Computed values

Compound & Space group & Functional & Remark & Top optical phonon [cm⁻¹] \\
\hline
InSn & P63/mmc & PET-MAD-S 1.6 (machine-learned potential) & without LO-TO splitting & 128 \\